Simulation summary

According to PBE0, Ca7Mg4PtO12 (space group P3m1) has a calculated energy band gap of 3.56 eV.